According to transition-state theory on HSE06-D3(BJ)//r²SCAN+rVV10 with a ωB97M-V cluster correction, the etch step (*O)SiF3 + HBr(g) → *OH + SiBrF3(g) (HBr breaking the last Si-O back bond; once the site has reacted with 2 HF) on α-cristobalite SiO2(101) slab terminated by 4.9 single Si–OH groups per nm² of surface (supercell cross-section 1.63 nm²) (remark: r2SCAN+rVV10 missed its lab check on barriers; a higher saddle may lie on the way; the saddle covers only a later part of the step) has a log10 of the rate constant of crossing the barrier in s⁻¹ (from the adsorbed state, 25 °C) of -9.3 and a log10 of the rate constant of crossing the barrier in s⁻¹ (from the adsorbed state, 250 °C) of 0.3.